Simulation summary

With rSCAN, we obtain for Pt2VSe4Te2 (space group C2/m) a density of states within about 0.2 eV of the Fermi energy of 0.318 states/eV per atom, a spin polarization near the Fermi level of 39.00 % and a largest on-site spin moment of 1.749 μB.

Calculations on YFeO3 (space group Pm-3m) with DFT (r2SCAN) yield a density of states within about 0.2 eV of the Fermi energy of 0.330 states/eV per atom, a spin polarization near the Fermi level of -44.10 % and a largest on-site spin moment of 3.120 μB.

Calculations on Ru3Pt (space group Imm2) (+2.25% biaxial strain in the (001) plane) with RPBE yield a density of states within about 0.2 eV of the Fermi energy of 1.193 states/eV per atom and an average vF of 3.647 10⁵ m/s.

With DFT (PBEsol), we obtain for Si3C (space group P-4m2) a density of states within about 0.2 eV of the Fermi energy of 0.152 states/eV per atom and an average vF of 4.059 10⁵ m/s.

With optB88-vdW, we obtain for CuAgCo2 (space group P-6m2) (cell parameters taken from Co2AgAl) a density of states within about 0.2 eV of the Fermi energy of 1.147 states/eV per atom, an average vF of 2.751 10⁵ m/s, a spin polarization near the Fermi level of -72.70 % and a largest on-site spin moment of 1.636 μB.

With DFT (r2SCAN), we obtain for NiPtMo2 (space group Pmmm) (cell parameters taken from Fe2PtNi) a density of states within about 0.2 eV of the Fermi energy of 0.742 states/eV per atom and an average vF of 3.844 10⁵ m/s.

With DFT (r2SCAN), we obtain for ordered In0.75Ga0.25Bi (space group P-43m) a density of states within about 0.2 eV of the Fermi energy of 0.067 states/eV per atom.

Calculations on ZrNb2CN2 (space group I4/mmm) with DFT (PBE) yield a density of states within about 0.2 eV of the Fermi energy of 0.402 states/eV per atom.

With DFT (PBE), we obtain for Re2YSiC (space group Cmcm) a density of states within about 0.2 eV of the Fermi energy of 0.421 states/eV per atom.

With DFT (PBEsol), we obtain for an atomically thin sheet of SnCuO2 (biaxial in-plane strain ε = +0.75%) (remark: doubtful: the average over energy may be far from the value at the Fermi level itself, and can even change the other way) a density of states within about 0.2 eV of the Fermi energy of 0.271 states/eV per atom.

Calculations on RuHfPb2O6 (space group C2/m) with TPSS yield a density of states within about 0.2 eV of the Fermi energy of 0.286 states/eV per atom, a spin polarization near the Fermi level of -99.11 % and a largest on-site spin moment of 1.369 μB.

With WC, we obtain for Ga2NP (space group P3m1) ((0001) in-plane biaxial strain of +2%) a density of states within about 0.2 eV of the Fermi energy of 0.084 states/eV per atom.